First-principles data

When Ru7RhNi2 in P3m1 is calculated with TM, the density of states within about 0.2 eV of the Fermi level is 0.997 states/eV per atom.

We ran vdW-DF-cx on SnMoS4 in Cm and found that its density of states within about 0.2 eV of the Fermi level is 0.361 states/eV per atom.

We ran DFT (LDA) on ordered Hf0.75Zr0.25N in Pm-3m and found that its density of states within about 0.2 eV of the Fermi level is 0.315 states/eV per atom.

When BC2V6 in R-3 is calculated with BEEF-vdW, the density of states within about 0.2 eV of the Fermi level is 0.824 states/eV per atom.

When ZrRuCoMg in F-43m is calculated with vdW-DF2, the density of states within about 0.2 eV of the Fermi level is 0.745 states/eV per atom and the mean Fermi velocity is 3.908 10⁵ m/s.

When CrVCo4Al2 in R-3m is calculated with DFT (r2SCAN), the density of states within about 0.2 eV of the Fermi level is 0.412 states/eV per atom, the spin polarisation near the Fermi level is 99.56 % and the largest spin moment on one atom is 2.156 μB.

When NbPt in Pm-3m is calculated with PBEsol+SOC, the density of states within about 0.2 eV of the Fermi level is 1.564 states/eV per atom.

When Ti6O in P-31m (under uniaxial strain of +1% in the [0001] direction) is calculated with WC, the density of states within about 0.2 eV of the Fermi level is 0.793 states/eV per atom.

When Al4NbC5 in I4/m is calculated with DFT (r2SCAN), the density of states within about 0.2 eV of the Fermi level is 0.498 states/eV per atom.

When Zr3Ga4 in Immm is calculated with DFT (PBEsol), the density of states within about 0.2 eV of the Fermi level is 0.457 states/eV per atom.

We ran DFT (PBEsol) on RhN2 in Pnnm (under uniaxial strain of +1.6% in the [010] direction) and found that its density of states within about 0.2 eV of the Fermi level is 0.474 states/eV per atom, its energy relative to the unstrained cell is 4.162 meV/atom and its uniaxial stress, positive in tension is 9.636 GPa.

When AuAl in P2_1/m (under uniaxial strain of +1% in the [001] direction) is calculated with HISS, the density of states within about 0.2 eV of the Fermi level is 0.184 states/eV per atom.

When Sr6IrO in P-31m (under uniaxial strain of +1.6% in the [0001] direction) is calculated with HISS, the density of states within about 0.2 eV of the Fermi level is 0.573 states/eV per atom, the energy relative to the unstrained cell is 2.060 meV/atom and the uniaxial stress, positive in tension is 0.970 GPa.

When YTiF6 in Fm-3m (-0.5% isotropic strain within the (110) plane) is calculated with DFT (r2SCAN) (remark: doubtful: the run may have ended in a false, metastable or unconverged electronic or spin state), the density of states within about 0.2 eV of the Fermi level is 0.928 states/eV per atom, the spin polarisation near the Fermi level is 100 %, the energy relative to the unstrained cell is 0.542 meV/atom and the mean in-plane stress, positive in tension is -0.755 GPa.

We ran DFT (PBEsol) on Zr4NiGaN2 in P-6m2 (-0.75% isotropic strain within the (0001) plane) and found that its density of states within about 0.2 eV of the Fermi level is 0.670 states/eV per atom, its energy relative to the unstrained cell is 1.425 meV/atom and its mean in-plane stress, positive in tension is -2.161 GPa.

When Ti2Ni4SnGa in P4/mmm is calculated with HSEsol (remark: doubtful: the k-mesh, or the interpolation on it, may be too coarse), the density of states within about 0.2 eV of the Fermi level is 0.564 states/eV per atom.

When Sn3Zn2Te5 in R-3m is calculated with MS-PBEl, the density of states within about 0.2 eV of the Fermi level is 0.178 states/eV per atom.

When HfV3Pb2C2 in P3m1 is calculated with DFT (r2SCAN), the density of states within about 0.2 eV of the Fermi level is 0.541 states/eV per atom.

We ran WC on AuCd2SnBi in P3m1 and found that its density of states within about 0.2 eV of the Fermi level is 0.472 states/eV per atom.

When MoN in P63/mmc (+0.8% uniaxial strain along [1-100]) is calculated with DFT (r2SCAN), the density of states within about 0.2 eV of the Fermi level is 0.362 states/eV per atom, the energy relative to the unstrained cell is 1.060 meV/atom and the uniaxial stress, positive in tension is 4.190 GPa.

We ran HSE12s on A15 V3Sn (-1% isotropic strain within the (111) plane) and found that its density of states within about 0.2 eV of the Fermi level is 0.814 states/eV per atom, its energy relative to the unstrained cell is 0.059 meV/atom and its mean in-plane stress, positive in tension is -0.340 GPa.

We ran TPSS on γ-MoC and found that its density of states within about 0.2 eV of the Fermi level is 0.211 states/eV per atom and its mean Fermi velocity is 5.539 10⁵ m/s.

We ran PBEsol+SOC on DyAgCu4 in F-43m and found that its density of states within about 0.2 eV of the Fermi level is 1.506 states/eV per atom, its largest spin moment on one atom is 4.605 μB and its largest orbital moment on one atom, in size is 2.961 μB.

When Mn2AlPt in P4/mmm is calculated with AM05 (remark: not the ground state), the density of states within about 0.2 eV of the Fermi level is 0.862 states/eV per atom, the mean Fermi velocity is 3.271 10⁵ m/s, the spin polarisation near the Fermi level is -0.37 % and the largest spin moment on one atom is 2.438 μB.